When tetragonal CaNi<sub>4</sub>Si<sub>2</sub> (P4<sub>2</sub>/mnm) is calculated with SCAN+rVV10, the density of electronic states g(E) within roughly 0.4 eV on either side of the Fermi level is 0.537 states/eV per atom. We ran r2SCAN meta-GGA on monoclinic Co<sub>3</sub>Ni<sub>8</sub>(100) (C2/m) (film thickness 3.8 Å) and found that its WF is 4.66 eV.